DFT results

Na3Cu2AuC6 in C2/m by PBEsol → formation energy 0.38 eV/atom
MoS$_{8}$WZn$_{2}$ in P2, no. 3 by SCAN+rVV10 → formation energy -0.48 eV/atom
Al$_{3}$In$_{2}$P$_{2}$Sb$_{3}$ in R3m, no. 160 by PET-OMat-S (machine-learned potential) → formation energy -0.18 eV/atom
fluorite-type barium bromide by HSE06 → formation energy -2.52 eV/atom [observed: BaBr2 (Pnma): formation enthalpy -755.3 kJ/mol (298 K)]